Calculated properties

DFT-HSE06 predicts that the Sr<sub>Hf</sub> defect in monoclinic hafnium oxide (net spin 2 μB at charge +2 and 1 μB at charge +1, in a metastable form at charge +2) (remark: such energies were too low in their lab check) has a photon energy of vertical emission on electron capture at charge +2, if radiative of 4.00 eV.